Computed values

| Compound | Case | Method | Remark | Gibbs free energy of reaction at 25 °C with each gas at 1 bar [eV] | Gibbs free energy of reaction at 400 °C with each gas at 1 bar [eV] | Gibbs free energy of reaction at 900 °C with each gas at 1 bar [eV] |
|---|---|---|---|---|---|---|
| BPSG (Si₂₈B₆P₄O₇₅ model, Si:B:P = 14:3:2) | reaction Si-O + HCl → Si-Cl + H-O of one molecule with one Si-O bond, one representative site, d(Si–O) = 1.6 Å, ∠Si–O–Si = 138°, attacked Si bound to 4 O, leaving O to 2 Si | r²SCAN+rVV10 | this method missed its lab check on reaction energies; the glass is a bond-switching model; the attacked bond doesn't fully break | 1.75 | 2.36 | 3.14 |
| amorphous TiO₂ network | reaction Ti-O + H2S → Ti-SH + H-O of one molecule with one Ti-O bond, at one Ti–O–Ti bridge of 143° chosen for a low-energy transition state and product, scissile bond 2.08 Å, 5 O around the attacked Ti, 2 Ti around the leaving O | r²SCAN+rVV10 | this method missed its lab check on reaction energies; a learned potential made the glass; other bonds change too; the search is unsure in glasses with a metal; the attacked bond doesn't fully break; includes a lasting rearrangement of the glass | 0.53 | 1.17 | 1.97 |